Simulation summary

ordered CdSn0.5Ge0.5P2 (space group Ama2) / DFT (PBEsol) / energy of formation: -0.02 eV per atom
Ca2AgHgAs2 (space group P-6m2) / DFT (PBEsol) / energy of formation: -0.64 eV per atom
Rb2CdTiO4 (space group I-4) / DFT-LDA / energy of formation: -2.32 eV per atom
Co2Se3 (space group R-3) / DFT (PBEsol) / energy of formation: -0.35 eV per atom